Simulation summary

We ran DFT-r2SCAN on intergranular zinc diffusion along the Σ3(112)[1$\bar{1}$0] symmetrical tilt boundary in fcc rhodium (remark: this method missed its lab check) and found that its energy change on segregation from the lowest-energy site in bulk Rh (negative if energetically favourable) is -0.11 eV.